DD-PBE0 gives a substitutional fluorine impurity (F_O) in low-density (5.53 g cm⁻³) amorphous InGaZnO₄ (oxygen site, nearest neighbors in the defect-free cell: Ga 1.83 Å, Zn 1.98 Å, In 2.16 Å, Zn 2.49 Å) (remark: a learned potential made the glass; not checked against measurements; one site in one model) a (+1/−1) level's depth below the conduction band minimum of -0.24 eV.